HSE06 hybrid DFT run on InGa2F9 (P321, no. 150) finished: calculated minimum direct energy gap = 7.00 eV, calculated band gap with SOC = 6.91 eV
r2SCAN meta-GGA run on Ba2Mg(PO4)2 (P21/c, no. 14) finished: calculated minimum direct energy gap = 5.43 eV